Simulation summary

At the OFR2 level, CaC2-type BaO2 (under +1.5% shear between [001] and [110]) shows an E_strained − E_unstrained of 0.349 meV per atom and a shear stress τ of 0.464 GPa.